Computed values

SrCo2Sb2 in I4/mmm by OFR2 → density of states within about 0.2 eV of the Fermi level 0.505 states/eV per atom, spin polarisation near the Fermi level 8.15 %, largest spin moment on one atom 0.854 μB
Nb4WCr3N4 in Amm2 by GGA-PBEsol → density of states within about 0.4 eV of the Fermi level 0.371 states/eV per atom
MnPd2Ga, (100) film, about 8 Å thick ({110} on the underlying tetragonal axes), with Cd for the outermost Ga by GGA-PBEsol → mean distance to the nearest neighbour 2.634 Å, height between the outermost atoms 6.567 Å, distance from a replaced site to the nearest atom of the rest of the film 2.768 Å
La2ZnIn in P4/mmm, (110) surface, 13.3 Å film by HSE12 → computed band gap 0.00 eV
L21 MnCo2Ge, Na dopant on a Ge site, 12.5% Na substitution by GGA-PBEsol → density of states within about 0.4 eV of the Fermi level 0.460 states/eV per atom, spin polarisation near the Fermi level 67.21 %, net spin moment of the cell 37.02 μB, largest spin moment on one atom 2.952 μB
Mn3Fe3Ni in R3m, neutral Mn-on-Ni antisite, 28-site supercell, all Δμ = 0 relative to the elemental phases by BEEF-vdW (remark: doubtful: it includes the strain energy of another functional's geometry) → formation energy -0.20 eV
Ti3NiS6 in P-31c by r²SCAN+rVV10 → density of states within about 0.4 eV of the Fermi level 0.432 states/eV per atom
Ti2AlC in R3m, neutral Al vacancy defect, 64-atom supercell by HSE → density of states within about 0.4 eV of the Fermi level 0.320 states/eV per atom
Sc5TeSe5 in P-1, neutral Se vacancy defect (site 2 of 3), 33-atom supercell by AM05 → density of states within about 0.4 eV of the Fermi level 0.495 states/eV per atom
MgBrAt in C2/m, nanosheet, 1-layer by HSEsol → ionization potential 6.37 eV
AgCd2InS4 in I-42m, Al dopant on an In site, site fraction 1/5 by r²SCAN → lattice constant a 5.876 Å, lattice constant c 11.42 Å, mean distance from the doped site to its 4 nearest neighbours 2.271 Å, change in volume per atom -1.458 %
CuInTe2 in R3m, neutral Te vacancy (next to 3 Cu and 1 In), 28-atom cell, from the pure elements by r²SCAN+D3(BJ) (remark: doubtful: it includes the strain energy of another functional's geometry) → formation energy 1.52 eV
TaMnB4 in P6/mmm, Cr dopant on a Mn site, site fraction 1/8 by GGA-PBEsol → substitution energy -0.18 eV
NbNi in P4/mmm, (110) surface, film 5.7 angstroms in thickness by PBEsol+DMFT → largest lasting moment of a d shell in the paramagnet 0.209 μB, largest instantaneous moment of a d shell 1.833 μB, mass enhancement of the quasiparticles 1.270
SrCaMgAsSb in Cmc21, (110) surface, film 8.7 angstroms in thickness by LDA (remark: doubtful: it includes the strain energy of another functional's geometry) → surface energy 1.02 J/m²
Mg2CdZnO4 in P3m1 by MACE-MPA-0 (machine-learned potential) (remark: without LO-TO splitting) → highest zone-center phonon frequency 572 cm⁻¹